Relaxed structures from a DFT study of B on Ga's site next to In on Ga's site in GaN (P63mc)

They can include metastable forms, forms that only their symmetry keeps from distorting, and reference structures, such as a clean host or a free molecule. Many lattices were held, and may come from another functional. Learned potentials proposed many of the starting structures, and made any amorphous part.

A supercell with the defect (1 B, 76 Ga, 1 In and 78 N atoms, charge +1, net moment 1 μB), relaxed in HSE06:
156
Lattice="11.1438 -2.7574 5.1846 -1.592 -8.2721 10.3692 6.3679 -5.5148 -10.3692" pbc="T T T"
N 7.948 -6.427 -8.434
Ga 6.371 -7.351 -7.783
N 9.557 -7.22 -5.883
N 12.752 -7.677 -5.802
N 6.374 -7.351 -5.827
N 4.777 -4.593 -5.82
Ga 6.356 -9.194 -5.189
Ga 11.182 -6.489 -5.191
Ga 4.788 -6.43 -5.173
Ga 7.953 -6.404 -5.189
N 6.367 -9.194 -3.232
N 15.913 -9.191 -3.238
N 4.779 -6.438 -3.223
N 7.968 -6.441 -3.233
N 11.152 -6.446 -3.24
N 3.185 -3.671 -3.224
N 6.368 -3.675 -3.231
N 9.557 -9.198 -3.095
N 12.735 -9.193 -2.936
Ga 4.775 -10.113 -2.591
Ga 7.94 -10.12 -2.562
Ga 14.378 -10.136 -2.557
Ga 6.373 -7.357 -2.592
Ga 15.919 -7.352 -2.586
Ga 9.554 -7.341 -2.554
Ga 12.738 -7.301 -2.554
Ga 4.773 -4.597 -2.597
Ga 7.966 -4.597 -2.608
Ga 11.111 -10.148 -2.507
N 7.967 -4.6 -0.656
N 6.363 -12.866 -0.642
N 4.771 -10.113 -0.637
N 7.951 -10.118 -0.613
N 11.147 -10.119 -0.574
N 14.338 -10.114 -0.61
N 3.175 -7.374 -0.634
N 6.37 -7.357 -0.635
N 9.553 -7.345 -0.609
N 12.741 -7.338 -0.608
N 4.764 -4.604 -0.643
N 11.146 -4.602 -0.642
N 3.167 -1.837 -0.632
Ga 6.37 -3.677 -0.065
Ga 7.958 -11.958 0.008
Ga 11.144 -11.965 0.026
Ga 14.323 -11.959 0.015
Ga 4.776 -11.947 0.001
Ga 6.36 -9.196 0.008
Ga 9.54 -9.189 0.019
Ga 12.745 -9.186 0.026
Ga 4.77 -6.447 -0.012
Ga 7.955 -6.43 0.001
Ga 11.142 -6.428 0.024
Ga 14.342 -6.416 0.012
Ga 3.179 -3.676 0.004
Ga 1.559 -0.915 -0.013
N 9.571 -14.712 1.945
N 1.593 -6.444 1.944
N 6.384 -3.676 1.874
N 7.967 -11.961 1.963
N 11.147 -11.954 1.971
N 14.32 -11.958 1.965
N 4.77 -11.948 1.954
N 3.185 -9.187 1.957
N 6.37 -9.197 1.959
N 9.549 -9.185 1.97
N 12.74 -9.187 1.973
N 4.785 -6.434 1.952
N 7.957 -6.423 1.965
N 11.143 -6.432 1.971
N 3.198 -3.681 1.983
N 9.548 -3.677 1.952
Ga 4.826 -4.595 2.522
Ga 7.952 -4.582 2.54
Ga 6.372 -1.869 2.543
Ga 6.364 -12.864 2.592
Ga 9.56 -12.877 2.599
Ga 12.732 -12.88 2.604
Ga 4.775 -10.109 2.595
Ga 7.963 -10.119 2.595
Ga 11.143 -10.109 2.597
Ga 14.329 -10.117 2.598
Ga 6.373 -7.364 2.587
Ga 3.188 -7.344 2.588
Ga 9.549 -7.347 2.599
Ga 12.739 -7.348 2.603
Ga 1.574 -4.61 2.568
Ga 11.139 -4.593 2.595
Ga 3.18 -1.809 2.556
N 14.333 -15.622 4.536
N 6.363 -12.845 4.545
N 1.609 -10.092 4.544
N 4.779 -10.095 4.547
N 7.976 -10.128 4.548
N 11.136 -10.107 4.55
N 6.396 -7.373 4.537
N 3.234 -7.284 4.549
N 1.527 -4.648 4.505
N 11.082 -4.583 4.547
N 5.168 -4.51 4.52
N 9.594 -12.914 4.551
N 12.712 -12.933 4.558
N 9.516 -7.307 4.553
N 12.726 -7.346 4.559
N 7.75 -4.442 4.566
B 6.43 -3.697 4.656
Ga 12.72 -14.792 5.182
Ga 7.982 -11.973 5.178
Ga 11.15 -11.952 5.188
Ga 14.313 -11.976 5.187
Ga 4.775 -11.934 5.184
Ga 3.201 -9.156 5.178
Ga 6.386 -9.207 5.183
Ga 9.544 -9.173 5.183
Ga 12.732 -9.195 5.179
Ga 1.583 -6.45 5.183
Ga 4.873 -6.403 5.18
Ga 7.914 -6.377 5.178
Ga 11.127 -6.422 5.182
In 3.283 -3.68 5.166
Ga 9.489 -3.647 5.182
N 12.729 -14.712 7.132
N 7.968 -11.953 7.131
N 11.146 -11.952 7.139
N 3.182 -9.182 7.132
N 6.374 -9.187 7.135
N 9.553 -9.188 7.136
N 1.591 -6.433 7.138
N 4.784 -6.42 7.13
N 7.958 -6.421 7.128
N 11.138 -6.428 7.131
Ga 9.555 -12.868 7.771
Ga 12.74 -12.863 7.772
Ga 1.592 -10.105 7.777
Ga 4.777 -10.103 7.76
Ga 7.964 -10.113 7.771
Ga 11.144 -10.113 7.773
Ga -0.002 -7.354 7.774
Ga 6.373 -7.353 7.781
Ga 9.551 -7.354 7.77
Ga 3.184 -7.349 7.769
N 4.772 -10.104 9.711
N 7.96 -10.113 9.728
N 11.142 -10.126 9.728
N 3.186 -7.35 9.727
N 6.366 -7.355 9.733
N 9.539 -7.353 9.725
Ga 7.963 -11.951 10.356
Ga 11.144 -11.956 10.368
Ga 3.181 -9.19 10.353
Ga 6.367 -9.197 10.361
Ga 9.555 -9.193 10.362
N 11.139 -11.951 12.326
N 6.362 -9.202 12.327
N 9.552 -9.191 12.317
Ga 7.967 -10.108 12.952
